| Formula | Space group | Case | Method | Result |
|---|---|---|---|---|
| Ag2LiF6 | C2/c | - | r²SCAN | formation energy from the elements -1.66 eV/atom |
| Zr2Re | Cmcm | no spin | r²SCAN | formation energy from the elements -0.20 eV/atom |
| Fe3TiScSi | P63mc | double counting: fixed, bands: pbesol, kelvin: 600 | PBEsol+DMFT at 600 K with a fixed double counting | DMFT magnetic-ion character of the band-edge states (lesser of the two edge values, 0 if there is no gap or a broad band defines it) 0.00 % |
| Al2TeS5 | P1 | - | r2SCAN+rVV10 | formation energy from the elements -0.67 eV/atom |